First-principles data

DFT (PBEsol) run on ScAgCuGa (F-43m) finished: formation energy = -0.34 eV/atom